When RuIn3 (P42/mnm) (+1% biaxial strain in the (110) plane) is calculated with PET-OMAD-S+D3(BJ) (machine-learned potential) (remark: without LO-TO splitting), the ω_max(Γ) is 263 1/cm.
When AuBSe2 (I-42d, tetragonal) is calculated with WC (remark: without LO-TO splitting), the ω_max(Γ) is 570 1/cm.
We ran DFT (PBEsol) on Ca2NiPtIn4 (Amm2) (remark: without LO-TO splitting) and found that its ω_max(Γ) is 196 1/cm.
When LuGeS (P4/nmm, tetragonal) is calculated with HSE06 hybrid DFT (remark: without LO-TO splitting), the ω_max(Γ) is 277 1/cm.